Simulation summary

Q: What does OFR2 give for Mo2P3 [P-6m2] (biaxially strained by +2.25% in the (0001) plane, cell otherwise fixed)?
A: The DOS near E_F (about ±0.2 eV) is 0.225 states/eV per atom, the total energy per atom referenced to zero strain is 15.77 meV atom⁻¹ and the half-trace of the in-plane stress tensor (compression negative) is 7.120 GPa.

Task: estimate the r2SCAN-L result for Y2LiSi2 [P4/mbm] (fixed Y2IrSi2 cell) (remark: doubtful).
Answer: DOS near E_F (about ±0.2 eV) 0.466 states/eV per atom

Q: What does DFT-r2SCAN give for TiRh2Ga [P4/mmm]?
A: The DOS near E_F (about ±0.2 eV) is 0.594 states/eV per atom, the ⟨v_F⟩ is 4.191 10⁵ m/s, the direction-averaged Drude plasma frequency is 5.000 eV, the ab-plane unscreened plasma frequency is 4.261 eV, the unscreened plasma frequency along c is 6.219 eV and the directionally averaged resistivity–mean free path product is 10.73 10⁻¹⁶ Ω m².

Q: What does DFT-HSE06 give for LaIr2B2N [I4/mmm] (-0.8% [001] uniaxial strain)?
A: The DOS near E_F (about ±0.2 eV) is 0.095 states/eV per atom, the total energy per atom referenced to zero strain is 0.651 meV atom⁻¹ and the uniaxial stress σ (positive in tension) is -1.875 GPa.

Q: What does HSE12s give for zirconium disilicide [I4/mmm]?
A: The DOS near E_F (about ±0.2 eV) is 0.619 states/eV per atom and the ⟨v_F⟩ is 5.816 10⁵ m/s.

Q: What does vdW-DF2 give for Ir2CuZn [P4mm] (+1.5% [100] uniaxial strain)?
A: The DOS near E_F (about ±0.2 eV) is 0.951 states/eV per atom, the ⟨v_F⟩ is 2.984 10⁵ m/s, the total energy per atom referenced to zero strain is 1.931 meV atom⁻¹ and the uniaxial stress σ (positive in tension) is 2.311 GPa.

Q: What does DFT-HSE06 give for Ag5In [R32]?
A: The DOS near E_F (about ±0.2 eV) is 0.239 states/eV per atom.

Task: estimate the DFT (LDA) result for CuRh2Zn [I-4m2].
Answer: DOS near E_F (about ±0.2 eV) 1.254 states/eV per atom, ⟨v_F⟩ 1.940 10⁵ m/s and largest on-site spin moment 0.000 μ_B